Calculated properties

Q: What does HSE12 give for Cd₄Fe₅Mn [P4/mmm, no. 123]?
A: The calculated band gap is 0.00 eV.